DFT results

Task: estimate the RPBE result for Cd at the [1-210](10-11) STGB in hcp Ti (tilt axis [1-210], boundary plane (10-11)) (1 solute atom per 0.78 nm²) (remark: the same calculation in r2SCAN missed its lab check).
Answer: segregation energy at the preferred site with respect to the substitutional position in bulk Ti (negative = exothermic) -0.10 eV